Computed values

Formula; Symmetry; Theory; Plasma energy ħω_p [eV]; Square root of the mean-square Fermi velocity [×10⁵ m/s]; ρ·λ [×10⁻¹⁶ Ω m²]; Plasma frequency along the direction where it is lowest [eV]; max. plasma freq. [eV]; ρ_0λ along the best axis [×10⁻¹⁶ Ω m²]
CaPtAu; Imma; r²SCAN; 3.85; 6.35; 22.0; 3.53; 4.10; 20.7